When a freestanding (101)-oriented HfO2 thin film 8 cation layers thick, cut from the ferroelectric orthorhombic Pca2_1 phase (polar axis c, with 5 H2O taken up on each face per 36 Å² cell) is calculated with one-shot HSE06 on r2SCAN+rVV10 orbitals and geometries (remark: not checked against measurements; some molecules are loosely bound and turn easily; sensitive to the arrangement of H; the k-mesh can miss a band edge), the electron affinity (from the bulk band edge, polarization's positive face) is -0.91 eV and the electron affinity (from the bulk band edge, polarization's negative face) is 3.15 eV.
We ran HSE06 on r2SCAN+rVV10 geometries on an unsupported 8-cation-layer Hf0.5Zr0.5O2 (100) slab cleaved from the tetragonal P42/nmc phase (indexed on a 3.6 × 3.6 × 5.2 Å cell, Hf and Zr in alternate planes, bare) (remark: not checked against measurements; it may have no barrier to the lower form; only metastable; the k-mesh can miss a band edge) and found that its electron affinity (from the bulk band edge, mean of both faces) is 1.98 eV.